Calculations on Sc<sub>2</sub>Cd<sub>2</sub>O<sub>5</sub> (R3m) with SCAN+rVV10 yield a hole mass (harmonic mean over directions) of 0.928 m_e. With r²SCAN+D3(BJ)-ATM, we obtain for Hg2Zn3S2Te3 (Imm2) a hole mass (harmonic mean over directions) of 0.135 m_e. Calculations on MgBe4S2Se3 (Imm2) with TASK (remark: doubtful) yield a hole mass (harmonic mean over directions) of 0.776 m_e. With DFT (LDA), we obtain for Bi<sub>4</sub>Se<sub>4</sub>Br<sub>3</sub>Cl (Cm) a hole mass (harmonic mean over directions) of 0.672 m_e. Calculations on Cs2Na2OI2 (I4/mmm) with HLE16 (remark: doubtful) yield a hole mass (harmonic mean over directions) of 5.676 m_e. With DFT (r2SCAN), we obtain for SnPb2O6 (C2/m) a hole mass (harmonic mean over directions) of 2.254 m_e, a highest zone-centre vibration of the computed cell of 699.4 cm⁻¹ and an energy of mixing from PbO2 and SnO2 in the C2/m structure of 4.174 meV/atom. Calculations on CsRbNaIrCl6 (F-43m) with vdW-DF3-opt2 yield a hole mass (harmonic mean over directions) of 2.390 m_e, a shear modulus (Hill average) of 15.09 GPa, a Young's modulus (Hill average) of 38.50 GPa, a Poisson's ratio (Hill average) of 0.275, a longitudinal speed of sound in a polycrystal of 3.441 km/s and a transverse speed of sound in a polycrystal of 1.916 km/s. Calculations on Ca3SrNb2O9 (P-3m1) with DFT (r2SCAN) (remark: doubtful) yield a hole mass (harmonic mean over directions) of 1.897 m_e. With WC, we obtain for Cd4PbS4Se (R3m) a hole mass (harmonic mean over directions) of 0.403 m_e. Calculations on MgAcSnBr (R-3m) with vdW-DF2 yield a hole mass (harmonic mean over directions) of 0.394 m_e. Calculations on Be<sub>4</sub>CsAs<sub>3</sub> (P4/mmm) with DFT-PBEsol yield a hole mass (harmonic mean over directions) of 0.245 m_e, a shear modulus (Hill average) of 36.49 GPa, a Young's modulus (Hill average) of 87.88 GPa, an elastic constant C11 of 132.8 GPa and an elastic constant C12 of 7.41 GPa. With DFT-PBEsol, we obtain for AlGaY<sub>3</sub>Sb<sub>5</sub> (R3m) a hole mass (harmonic mean over directions) of 0.141 m_e. With DFT-PBEsol, we obtain for Al2SiTe (I-42d) a hole mass (harmonic mean over directions) of 0.244 m_e, a shear modulus (Hill average) of 29.11 GPa, a Young's modulus (Hill average) of 74.56 GPa, an elastic constant C11 of 82.57 GPa and an elastic constant C12 of 43.62 GPa. Calculations on TaSc<sub>2</sub>LiO<sub>6</sub> (P2<sub>1</sub>/c) with DFT-PBEsol (remark: doubtful: two programs disagree under PBEsol) yield a hole mass (harmonic mean over directions) of 3.390 m_e. With DFT (r2SCAN), we obtain for Ti<sub>2</sub>SnBa<sub>3</sub>O<sub>9</sub> (P-3m1) (remark: doubtful) a hole mass (harmonic mean over directions) of 1.151 m_e. With DFT-PBEsol, we obtain for PbSn2ZnSeS3 (Cm) a hole mass (harmonic mean over directions) of 0.378 m_e, a shear modulus (Hill average) of 19.44 GPa, a Young's modulus (Hill average) of 49.56 GPa, a highest zone-centre vibration of the computed cell of 311.9 cm⁻¹, an energy of mixing from PbSn2ZnS4 and PbSn2ZnSe4 in the Cm structure of -3.230 meV/atom and a Poisson's ratio (Hill average) of 0.275.